Relaxed structures from a DFT study of Ag on Ge's site at the Lomer edge dislocation in Ge (Fd-3m)

They can include metastable forms and reference structures, such as a clean host or a free molecule. Learned potentials proposed many of the starting structures, and made any amorphous part.

The defect in the dipole's cell (AgGe559, charge -1, net moment 0.3 μB), relaxed in r2SCAN:
560
Lattice="19.962 -20.1924 -2.0262 19.9653 20.1924 1.9898 0 0 16.0607" pbc="T T T"
Ge 20.037 -18.036 -0.018
Ge 18.158 -16.552 -0.018
Ge 22.143 -16.592 -0.022
Ge 20.48 -12.275 -0.02
Ge 24.497 -12.277 -0.024
Ge 16.574 -12.213 -0.017
Ge 12.665 -12.054 0.011
Ge 26.569 -10.855 -0.027
Ge 18.551 -10.797 -0.018
Ge 22.495 -10.828 -0.023
Ge 10.643 -10.748 0.001
Ge 14.67 -10.742 -0.001
Ge 8.648 -6.767 -0.01
Ge 12.646 -6.765 -0.013
Ge 16.522 -6.604 -0.018
Ge 20.399 -6.495 -0.02
Ge 24.43 -6.46 -0.025
Ge 28.557 -6.316 -0.027
Ge 32.657 -6.314 -0.03
Ge 10.646 -5.469 -0.01
Ge 6.784 -5.259 -0.009
Ge 14.511 -5.258 -0.013
Ge 18.363 -5.057 -0.019
Ge 22.342 -5.038 -0.021
Ge 26.402 -4.963 -0.025
Ge 34.814 -4.962 -0.033
Ge 30.606 -4.781 -0.03
Ge 9.402 -1.303 -0.011
Ge 11.896 -1.302 -0.012
Ge 5.63 -0.816 -0.007
Ge 15.667 -0.816 -0.017
Ge 1.593 -0.741 -0.006
Ge 19.698 -0.744 -0.021
Ge 23.73 -0.694 -0.025
Ge 37.481 -0.691 -0.04
Ge 27.812 -0.565 -0.017
Ge 33.398 -0.572 -0.018
Ge 19.678 -19.445 1.99
Ge 22.329 -15.158 1.986
Ge 18.347 -15.133 1.991
Ge 20.387 -13.7 1.988
Ge 24.422 -13.742 1.983
Ge 16.511 -13.58 1.994
Ge 10.645 -9.409 2.004
Ge 14.671 -9.401 2.002
Ge 18.558 -9.398 1.99
Ge 22.5 -9.375 1.985
Ge 26.571 -9.352 1.981
Ge 30.608 -9.343 1.978
Ge 8.629 -8.09 2.003
Ge 12.66 -8.089 1.999
Ge 16.597 -7.962 1.997
Ge 20.491 -7.923 1.988
Ge 24.503 -7.927 1.983
Ge 28.584 -7.835 1.979
Ge 10.648 -4.165 1.996
Ge 6.871 -3.894 1.997
Ge 14.428 -3.893 1.993
Ge 18.183 -3.636 1.987
Ge 22.162 -3.603 1.984
Ge 26.264 -3.506 1.984
Ge 34.951 -3.506 1.979
Ge 30.605 -3.251 1.981
Ge 8.875 -2.591 1.997
Ge 12.422 -2.592 1.996
Ge 5.188 -2.213 2.001
Ge 16.111 -2.212 1.992
Ge 20.062 -2.15 1.987
Ge 24.077 -2.11 1.986
Ge 37.14 -2.111 1.97
Ge 28.236 -1.984 1.988
Ge 32.975 -1.99 1.985
Ge 8.274 1.973 2.001
Ge 13.024 1.974 1.995
Ge 4.099 2.113 2.005
Ge 17.192 2.114 1.989
Ge 21.208 2.155 1.989
Ge 25.156 2.219 1.987
Ge 36.051 2.218 1.978
Ge 28.837 2.6 2.009
Ge 32.374 2.598 2.012
Ge 10.648 3.24 1.998
Ge 6.298 3.495 2.001
Ge 14.995 3.499 1.993
Ge 19.106 3.606 1.99
Ge 23.085 3.643 1.987
Ge 26.835 3.904 1.983
Ge 34.373 3.905 1.979
Ge 8.62 7.821 1.999
Ge 12.672 7.822 1.995
Ge 16.756 7.919 1.991
Ge 20.771 7.92 1.985
Ge 24.678 7.979 1.98
Ge 28.589 8.134 1.999
Ge 10.647 9.329 1.996
Ge 14.685 9.341 1.993
Ge 18.758 9.368 1.988
Ge 22.701 9.397 1.982
Ge 26.583 9.447 1.993
Ge 24.738 13.588 1.978
Ge 16.827 13.737 1.992
Ge 20.86 13.701 1.987
Ge 22.898 15.137 1.983
Ge 18.916 15.157 1.989
Ge 30.606 4.174 2.103
Ge 20.042 -18.036 3.996
Ge 18.164 -16.55 3.998
Ge 22.147 -16.591 3.994
Ge 20.485 -12.272 3.997
Ge 24.5 -12.276 3.992
Ge 16.583 -12.208 4.002
Ge 12.664 -12.069 4.005
Ge 26.57 -10.854 3.99
Ge 10.642 -10.754 4.006
Ge 18.557 -10.791 4
Ge 22.498 -10.826 3.993
Ge 14.667 -10.749 4.003
Ge 8.646 -6.757 4.007
Ge 12.648 -6.755 4.003
Ge 16.529 -6.591 4.003
Ge 20.4 -6.494 3.995
Ge 24.428 -6.464 3.991
Ge 28.556 -6.321 3.988
Ge 32.657 -6.319 3.985
Ge 10.646 -5.463 4.005
Ge 6.78 -5.252 4.006
Ge 14.514 -5.251 4.003
Ge 18.37 -5.047 4
Ge 22.343 -5.037 3.994
Ge 26.4 -4.971 3.99
Ge 34.817 -4.97 3.984
Ge 30.606 -4.788 3.987
Ge 9.402 -1.305 4.006
Ge 11.896 -1.304 4.005
Ge 5.634 -0.818 4.011
Ge 15.664 -0.818 4
Ge 1.601 -0.746 4.013
Ge 19.691 -0.749 3.997
Ge 23.722 -0.7 3.996
Ge 37.49 -0.696 3.98
Ge 27.818 -0.571 3.994
Ge 33.39 -0.571 3.989
Ge 7.864 0.558 4.009
Ge 13.434 0.56 4.002
Ge 3.756 0.696 4.013
Ge 17.539 0.701 3.997
Ge 21.572 0.75 3.996
Ge 25.596 0.819 3.994
Ge 35.613 0.819 3.984
Ge 29.356 1.288 3.999
Ge 31.853 1.288 4.001
Ge 10.647 4.774 4.005
Ge 6.434 4.956 4.009
Ge 14.858 4.958 4
Ge 18.919 5.038 3.997
Ge 22.898 5.061 3.993
Ge 26.749 5.268 3.991
Ge 34.464 5.269 3.987
Ge 8.595 6.305 4.007
Ge 12.699 6.307 4.003
Ge 16.828 6.456 4
Ge 20.86 6.496 3.995
Ge 24.736 6.611 3.991
Ge 28.605 6.787 3.994
Ge 32.607 6.788 3.993
Ge 14.683 10.843 4.001
Ge 18.756 10.821 3.996
Ge 22.697 10.796 3.99
Ge 26.585 10.788 3.996
Ge 24.66 12.229 3.993
Ge 16.752 12.268 3.998
Ge 20.765 12.272 3.994
Ge 12.67 12.359 4.002
Ge 19.096 16.594 3.996
Ge 23.079 16.559 3.99
Ge 21.199 18.043 3.992
Ge 30.607 5.499 4.051
Ge 19.677 -19.443 6.004
Ge 22.329 -15.158 6.003
Ge 18.347 -15.132 6.006
Ge 20.387 -13.7 6.004
Ge 24.422 -13.742 6
Ge 16.51 -13.581 6.009
Ge 10.645 -9.409 6.007
Ge 14.668 -9.404 6.006
Ge 18.558 -9.397 6.009
Ge 22.498 -9.376 6.002
Ge 26.57 -9.353 5.998
Ge 30.607 -9.345 5.994
Ge 8.628 -8.09 6.012
Ge 12.66 -8.088 6.009
Ge 16.595 -7.964 6.009
Ge 20.492 -7.921 6.006
Ge 24.502 -7.929 6
Ge 28.583 -7.837 5.996
Ge 10.648 -4.165 6.015
Ge 6.871 -3.895 6.016
Ge 14.428 -3.893 6.013
Ge 18.183 -3.637 6.01
Ge 22.159 -3.607 6.002
Ge 26.262 -3.513 5.997
Ge 34.952 -3.508 5.991
Ge 30.605 -3.255 5.994
Ge 8.875 -2.591 6.014
Ge 12.422 -2.592 6.014
Ge 5.189 -2.214 6.019
Ge 16.11 -2.212 6.01
Ge 20.061 -2.151 6.007
Ge 24.073 -2.117 6.002
Ge 37.144 -2.116 5.987
Ge 28.232 -1.99 5.996
Ge 32.978 -1.991 5.991
Ge 8.275 1.973 6.016
Ge 13.023 1.973 6.01
Ge 4.102 2.113 6.021
Ge 17.189 2.114 6.005
Ge 21.202 2.156 6.003
Ge 25.15 2.218 5.999
Ge 36.056 2.219 5.99
Ge 28.83 2.592 5.993
Ge 32.379 2.591 5.994
Ge 10.648 3.24 6.013
Ge 6.301 3.495 6.017
Ge 14.993 3.499 6.009
Ge 19.101 3.607 6.006
Ge 23.078 3.644 6.001
Ge 26.83 3.902 5.996
Ge 34.377 3.904 5.993
Ge 30.604 4.162 5.994
Ge 8.621 7.821 6.014
Ge 12.671 7.823 6.011
Ge 16.752 7.92 6.007
Ge 20.765 7.923 6.002
Ge 24.667 7.984 5.998
Ge 28.587 8.122 5.996
Ge 10.646 9.329 6.012
Ge 14.683 9.342 6.01
Ge 18.754 9.37 6.005
Ge 22.694 9.403 6
Ge 26.583 9.442 5.998
Ge 24.729 13.603 5.997
Ge 16.829 13.732 6.008
Ge 20.859 13.701 6.003
Ge 22.89 15.147 5.999
Ge 18.916 15.158 6.003
Ge 30.606 5.499 7.937
Ge 20.036 -18.035 8.011
Ge 18.157 -16.551 8.013
Ge 22.142 -16.592 8.01
Ge 20.479 -12.275 8.014
Ge 24.496 -12.277 8.008
Ge 16.572 -12.213 8.02
Ge 12.659 -12.061 8.004
Ge 26.568 -10.855 8.006
Ge 18.55 -10.796 8.017
Ge 22.494 -10.828 8.011
Ge 10.642 -10.748 8.01
Ge 14.664 -10.747 8.01
Ge 8.648 -6.766 8.025
Ge 12.646 -6.764 8.021
Ge 16.522 -6.603 8.023
Ge 20.399 -6.494 8.014
Ge 24.427 -6.465 8.007
Ge 28.556 -6.32 8.003
Ge 32.658 -6.318 8
Ge 10.646 -5.469 8.022
Ge 6.783 -5.258 8.024
Ge 14.51 -5.257 8.02
Ge 18.363 -5.056 8.018
Ge 22.342 -5.037 8.013
Ge 26.399 -4.971 8.005
Ge 34.817 -4.969 7.997
Ge 30.606 -4.788 8.001
Ge 9.402 -1.304 8.022
Ge 11.896 -1.303 8.021
Ge 5.634 -0.817 8.027
Ge 15.664 -0.817 8.017
Ge 1.6 -0.744 8.029
Ge 19.692 -0.746 8.014
Ge 23.722 -0.701 8.009
Ge 37.489 -0.695 7.994
Ge 27.817 -0.573 7.997
Ge 33.39 -0.57 7.994
Ge 7.864 0.559 8.025
Ge 13.434 0.561 8.019
Ge 3.756 0.697 8.029
Ge 17.539 0.701 8.013
Ge 21.573 0.752 8.011
Ge 25.596 0.819 8.004
Ge 35.612 0.819 7.995
Ge 29.355 1.286 7.985
Ge 31.852 1.288 7.988
Ge 10.647 4.774 8.021
Ge 6.434 4.956 8.025
Ge 14.857 4.959 8.017
Ge 18.919 5.037 8.013
Ge 22.897 5.061 8.009
Ge 26.748 5.268 8.003
Ge 34.463 5.268 7.999
Ge 8.595 6.305 8.023
Ge 12.699 6.307 8.019
Ge 16.828 6.456 8.016
Ge 20.859 6.496 8.011
Ge 24.735 6.611 8.006
Ge 28.605 6.787 7.998
Ge 32.607 6.788 7.996
Ge 14.684 10.843 8.018
Ge 18.756 10.82 8.015
Ge 22.696 10.798 8.009
Ge 26.583 10.791 7.998
Ge 24.658 12.232 8.002
Ge 16.753 12.266 8.016
Ge 20.764 12.274 8.012
Ge 12.669 12.358 8.019
Ge 19.099 16.59 8.013
Ge 23.081 16.557 8.013
Ge 21.201 18.04 8.012
Ge 30.604 4.172 9.884
Ge 19.666 -19.443 10.018
Ge 22.317 -15.159 10.019
Ge 18.326 -15.135 10.022
Ge 20.373 -13.704 10.022
Ge 24.415 -13.744 10.016
Ge 16.486 -13.59 10.028
Ge 10.645 -9.426 10.029
Ge 14.656 -9.429 10.032
Ge 18.555 -9.399 10.024
Ge 22.497 -9.375 10.018
Ge 26.57 -9.352 10.013
Ge 30.607 -9.342 10.01
Ge 8.633 -8.101 10.03
Ge 12.656 -8.099 10.027
Ge 16.582 -7.981 10.029
Ge 20.488 -7.923 10.021
Ge 24.502 -7.927 10.016
Ge 28.583 -7.834 10.012
Ge 10.648 -4.167 10.029
Ge 6.872 -3.896 10.031
Ge 14.428 -3.895 10.028
Ge 18.183 -3.637 10.024
Ge 22.162 -3.603 10.02
Ge 26.263 -3.509 10.01
Ge 34.951 -3.504 10.003
Ge 30.605 -3.251 10.007
Ge 8.876 -2.592 10.029
Ge 12.421 -2.593 10.028
Ge 5.19 -2.214 10.034
Ge 16.11 -2.213 10.024
Ge 20.062 -2.15 10.022
Ge 24.077 -2.111 10.019
Ge 37.14 -2.11 10.003
Ge 28.234 -1.988 10.003
Ge 32.975 -1.987 9.998
Ge 8.274 1.974 10.032
Ge 13.024 1.974 10.026
Ge 4.098 2.114 10.037
Ge 17.192 2.115 10.021
Ge 21.208 2.156 10.018
Ge 25.155 2.218 10.01
Ge 36.05 2.219 10.001
Ge 28.835 2.598 9.974
Ge 32.373 2.597 9.978
Ge 10.648 3.24 10.029
Ge 6.298 3.495 10.033
Ge 14.995 3.499 10.025
Ge 19.105 3.606 10.022
Ge 23.084 3.644 10.017
Ge 26.834 3.903 10.01
Ge 34.372 3.905 10.006
Ge 8.62 7.821 10.031
Ge 12.672 7.823 10.027
Ge 16.755 7.919 10.024
Ge 20.77 7.921 10.019
Ge 24.675 7.98 10.016
Ge 28.585 8.139 9.989
Ge 10.646 9.329 10.029
Ge 14.684 9.341 10.026
Ge 18.757 9.369 10.023
Ge 22.7 9.399 10.017
Ge 26.58 9.45 10.001
Ge 24.738 13.589 10.019
Ge 16.829 13.733 10.024
Ge 20.86 13.702 10.021
Ge 22.898 15.138 10.02
Ge 18.916 15.159 10.022
Ge 30.591 5.441 11.84
Ge 29.374 1.269 11.949
Ge 19.975 -18.029 12.027
Ge 22.107 -16.593 12.024
Ge 18.075 -16.547 12.028
Ge 20.477 -12.274 12.027
Ge 24.496 -12.276 12.023
Ge 16.57 -12.214 12.032
Ge 12.627 -12.125 12.036
Ge 26.568 -10.854 12.021
Ge 10.642 -10.766 12.036
Ge 14.632 -10.787 12.033
Ge 18.546 -10.796 12.03
Ge 22.492 -10.828 12.025
Ge 8.649 -6.769 12.038
Ge 12.645 -6.767 12.034
Ge 16.522 -6.603 12.032
Ge 20.399 -6.495 12.027
Ge 24.43 -6.46 12.023
Ge 28.557 -6.317 12.019
Ge 32.656 -6.314 12.015
Ge 10.646 -5.47 12.036
Ge 6.785 -5.26 12.038
Ge 14.51 -5.259 12.034
Ge 18.363 -5.056 12.03
Ge 22.342 -5.038 12.026
Ge 26.402 -4.963 12.021
Ge 34.814 -4.961 12.013
Ge 30.606 -4.782 12.018
Ge 9.402 -1.303 12.037
Ge 11.897 -1.302 12.036
Ge 5.631 -0.817 12.042
Ge 15.667 -0.817 12.032
Ge 1.594 -0.741 12.046
Ge 19.699 -0.744 12.03
Ge 23.731 -0.695 12.029
Ge 37.482 -0.69 12.014
Ge 27.81 -0.572 12.006
Ge 33.398 -0.568 12.003
Ge 7.862 0.558 12.039
Ge 13.437 0.56 12.033
Ge 3.751 0.696 12.043
Ge 17.545 0.7 12.027
Ge 21.585 0.751 12.024
Ge 25.612 0.819 12.015
Ge 35.598 0.821 12.007
Ge 31.838 1.273 11.958
Ge 10.647 4.776 12.036
Ge 6.429 4.956 12.041
Ge 14.862 4.958 12.032
Ge 18.929 5.036 12.03
Ge 22.914 5.059 12.026
Ge 26.782 5.273 12.016
Ge 34.424 5.271 12.013
Ge 8.592 6.305 12.039
Ge 12.701 6.307 12.035
Ge 16.834 6.455 12.032
Ge 20.871 6.493 12.028
Ge 24.755 6.603 12.025
Ge 28.638 6.787 11.977
Ge 32.558 6.774 11.984
Ge 14.684 10.844 12.033
Ge 18.757 10.822 12.03
Ge 22.7 10.795 12.024
Ge 26.599 10.762 12.027
Ge 24.673 12.212 12.026
Ge 16.752 12.269 12.032
Ge 20.767 12.272 12.027
Ge 12.67 12.36 12.035
Ge 19.096 16.595 12.031
Ge 23.08 16.558 12.027
Ge 21.2 18.042 12.027
Ge 19.665 -19.443 14.035
Ge 22.319 -15.16 14.031
Ge 18.33 -15.135 14.035
Ge 20.376 -13.703 14.032
Ge 24.416 -13.744 14.028
Ge 16.49 -13.59 14.036
Ge 10.645 -9.426 14.043
Ge 14.656 -9.429 14.034
Ge 18.555 -9.399 14.036
Ge 22.498 -9.374 14.032
Ge 26.57 -9.351 14.028
Ge 30.607 -9.341 14.024
Ge 8.633 -8.101 14.045
Ge 12.656 -8.099 14.041
Ge 16.582 -7.981 14.035
Ge 20.489 -7.923 14.035
Ge 24.502 -7.927 14.03
Ge 28.583 -7.833 14.026
Ge 10.648 -4.167 14.043
Ge 6.872 -3.897 14.044
Ge 14.427 -3.895 14.041
Ge 18.183 -3.638 14.036
Ge 22.162 -3.605 14.032
Ge 26.269 -3.5 14.028
Ge 34.944 -3.497 14.021
Ge 30.605 -3.242 14.024
Ge 8.876 -2.592 14.043
Ge 12.421 -2.594 14.043
Ge 5.189 -2.216 14.048
Ge 16.11 -2.215 14.038
Ge 20.062 -2.152 14.035
Ge 24.077 -2.114 14.033
Ge 37.14 -2.114 14.017
Ge 28.237 -1.967 14.027
Ge 32.972 -1.968 14.021
Ge 8.266 1.974 14.047
Ge 13.032 1.974 14.04
Ge 17.218 2.116 14.035
Ge 21.272 2.161 14.033
Ge 25.295 2.235 14.028
Ge 35.914 2.236 14.021
Ge 29.054 2.541 14.014
Ge 32.158 2.538 14.029
Ge 10.649 3.242 14.043
Ge 6.285 3.494 14.047
Ge 15.009 3.498 14.039
Ge 19.144 3.604 14.035
Ge 23.171 3.646 14.032
Ge 27.033 3.92 14.026
Ge 34.178 3.919 14.024
Ag 30.608 4.471 14.024
Ge 8.62 7.822 14.045
Ge 12.673 7.824 14.042
Ge 16.756 7.92 14.038
Ge 20.773 7.922 14.033
Ge 24.68 7.978 14.029
Ge 28.624 8.066 14.027
Ge 10.646 9.33 14.043
Ge 14.685 9.342 14.041
Ge 18.759 9.369 14.036
Ge 22.704 9.398 14.031
Ge 26.619 9.404 14.029
Ge 24.738 13.589 14.029
Ge 16.827 13.737 14.039
Ge 20.86 13.701 14.034
Ge 22.897 15.137 14.032
Ge 18.916 15.157 14.035
Ge 4.074 2.116 14.051
Ge 13.437 0.56 16.048
Ge 17.545 0.7 16.043
Ge 21.584 0.751 16.042
Ge 25.611 0.822 16.043
Ge 35.597 0.818 16.033
Ge 14.863 4.958 16.046
Ge 18.931 5.035 16.041
Ge 22.919 5.058 16.037
Ge 26.788 5.272 16.038
Ge 34.428 5.273 16.033
Ge 12.701 6.307 16.048
Ge 16.836 6.453 16.044
Ge 20.873 6.492 16.038
Ge 24.759 6.601 16.032
Ge 14.684 10.845 16.048
Ge 18.757 10.822 16.043
Ge 22.7 10.795 16.037
Ge 26.599 10.762 16.029
Ge 24.674 12.212 16.032
Ge 16.752 12.269 16.045
Ge 20.767 12.272 16.04
Ge 12.67 12.361 16.049
Ge 19.097 16.592 16.043
Ge 23.08 16.556 16.039
Ge 21.199 18.039 16.04
Ge 7.862 0.559 16.054
Ge 3.75 0.696 16.058
Ge 29.375 1.277 16.089
Ge 31.84 1.27 16.096
Ge 10.648 4.775 16.051
Ge 6.43 4.956 16.054
Ge 8.593 6.304 16.052
Ge 28.65 6.778 16.073
Ge 32.571 6.786 16.074
Ge 30.615 5.443 16.207
